{"formula": "CdMn2UO6", "sg": "No. 146", "xc": "r2SCAN+U", "D_calc [g/cm3]": 7.06, "E_hull (compound itself excluded from the hull) [meV atom⁻¹]": 33}